DFT results

r2SCAN+rVV10 run on a bilayer of GaSe-type GaInS2 (S-In-Ga-S from the bottom) on PtSe2 in AbC BaaB stacking, sites lettered from the bottom, anions in capitals, strained to a common lattice (remark: not checked against measurements) finished: energy relative to AbC AccA stacking = -0.32 meV per unit cell, perpendicular distance between facing atomic planes of neighbouring layers = 3.088 Å, potential step (top vacuum minus bottom vacuum) = 433.1 mV, interlayer shear mode frequency in the rigid-layer approximation = 14.6 1/cm, rigid-layer LBM frequency = 26.0 1/cm, net electron gain of the top layer from the bottom layer = -0.15 ×10¹² cm⁻²
rev-vdW-DF2 run on bilayer of GaSe-type Ga2SSe (Se-Ga-Ga-S from the bottom) on SnS2 in AbC CbbC stacking, stacking listed bottom to top, anions in uppercase, layers strained to a common in-plane lattice constant (remark: not checked against measurements; sensitive to the choice of valence shells) finished: energy relative to AbC AccA stacking = 73.33 meV per unit cell, perpendicular distance between facing atomic planes of neighbouring layers = 3.755 Å
r2SCAN+rVV10 run on antiparallel bilayer of GaSe-type AlSe on SnS2 with its upper layer shifted 5/12 of the cell's long diagonal from AbC CbbC stacking, letters read from the bottom, capitals for anions, all layers strained to one lattice, AbC AccA stacking at 1/3 (remark: not checked against measurements) finished: energy relative to AbC AccA stacking = 8.50 meV per unit cell, perpendicular distance between facing atomic planes of neighbouring layers = 3.275 Å, potential step (top vacuum minus bottom vacuum) = 87.5 mV
optB86b-vdW run on a bilayer of GaSe-type Ga2SeTe (Te-Ga-Ga-Se from the bottom) on ZrSe2 in AbC BaaB stacking, sites lettered from the bottom, anions in capitals, strained to a common lattice (remark: not checked against measurements; rough, as the gap is nearly or fully closed; sensitive to the choice of valence shells) finished: energy relative to AbC AccA stacking = 23.11 meV per unit cell, perpendicular distance between facing atomic planes of neighbouring layers = 3.307 Å